## LaPO4 (space group P21/c), neutral O vacancy (site 3 of 4), 24-atom cell, from the pure elements
DFT (LDA) results
remark: doubtful: it includes the strain energy of another functional's geometry
formation energy: 5.24 eV

## La2Rh4AlGe3 (space group P-4m2), neutral Rh-on-Ge antisite (5-fold site), 30-atom cell, from the pure elements
DFT-r2SCAN results
formation energy: 1.78 eV

## PtIr3Mo2W2 (space group Pmm2), neutral v_Mo, 32-atom cell, from the pure elements
DFT-PBEsol results
formation energy: 3.38 eV

## GaAgSc (space group P-6m2), neutral v_Sc, 36-atom cell, from the pure elements
DFT-PBEsol results
formation energy: 2.58 eV

## AcKCl4 (space group P4/mmm), neutral v_Cl, 24-atom cell, from the pure elements
DFT-PBEsol results
formation energy: 4.42 eV

## SnPbMgS3 (space group P3m1), neutral v_Mg, 24-atom cell, from the pure elements
r2SCAN+SOC results
formation energy: 2.45 eV

## NbTaC2 (space group P-1), neutral v_C (site 3 of 5), 32-atom cell, from the pure elements
PET-OMat-S (machine-learned potential) results
formation energy: 0.24 eV

## Ni5Ti5Ge6 (space group Pm), neutral Ti_Ni (site 4 of 4), 32-atom cell, from the pure elements
DFT-r2SCAN results
formation energy: -0.65 eV

## SnTa3 (space group P4/mmm), neutral v_Ta (site 1 of 2), 32-atom cell, Sn-rich
PET-OMat-S (machine-learned potential) results
formation energy: 2.26 eV

## ZnNb3 (space group Pm-3n), neutral v_Zn, 32-atom cell, Nb-rich
MACE-MPA-0 (machine-learned potential) results
formation energy: 2.40 eV

## Al4Ti2Y (space group I4/mmm), neutral v_Ti, 28-atom cell, from the pure elements
DFT-HSE06 results
remark: doubtful: it includes the strain energy of another functional's geometry
formation energy: 2.51 eV

## Ag14SnGe (space group Amm2), neutral Sn-on-Ag antisite (site 4 of 7), 32-atom cell, from the pure elements
DFT-r2SCAN results
formation energy: 0.21 eV

## Al2AuTi (space group P4/mmm), neutral v_Al, 32-atom cell, from the pure elements
DFT-HSE06 results
remark: doubtful: it includes the strain energy of another functional's geometry
formation energy: 2.27 eV

## Rh3Ca2P (space group R-3m), neutral v_P, 24-atom cell, from the pure elements
DFT-r2SCAN results
formation energy: 4.05 eV

## Al3Sc4N7 (space group Cm), neutral v_Al (site 1 of 3), 42-atom cell, from the pure elements
SevenNet-0 (machine-learned potential) results
formation energy: 6.06 eV

## Cu4LaP3 (space group P4/mmm), neutral v_Cu, 32-atom cell, from the pure elements
DFT-r2SCAN results
formation energy: 0.83 eV

## HfSn2F8, neutral v_F (site 3 of 3) in a sheet, 33-atom cell, from the pure elements
DFT-PBEsol results
formation energy: 4.88 eV

## Nb2ZrC3 (space group Immm), neutral v_C (site 1 of 2), 30-atom cell, from the pure elements
r2SCAN+SOC results
remark: doubtful: it includes the strain energy of another functional's geometry
formation energy: 0.32 eV

## Zn3HgCd4Se8 (space group Cm), neutral v_Cd (site 1 of 4), 32-atom cell, from the pure elements
PET-OMAD-S (machine-learned potential) results
formation energy: 2.92 eV

## Sr7Au3 (space group P63mc), neutral Sr vacancy (site 3 of 3), 40-atom cell, Sr-rich
r2SCAN+SOC results
remark: doubtful: it includes the strain energy of another functional's geometry
formation energy: 1.20 eV

## Fe4Mo (space group I4/m), neutral v_Mo, 25-atom cell, Mo-rich
PET-OMat-S (machine-learned potential) results
formation energy: 2.31 eV

## TiHfSi4 (space group Pmma), neutral H_i, 48-atom cell, from the pure elements
r2SCAN+D3(BJ)-ATM results
formation energy: 1.11 eV

## HgMgS2 (space group I-42d), neutral S_i, 40-atom cell, from the pure elements
DFT-r2SCAN results
formation energy: 1.17 eV

## Sc2ZrAlC (space group P4/mmm), neutral Sc vacancy, 30-atom cell, from the pure elements
MACE-MPA-0 (machine-learned potential) results
formation energy: 3.22 eV